DFT results

Task: estimate the GGA-PBEsol result for niningerite (MgS).
Answer: E − EZB -78.71 meV per atom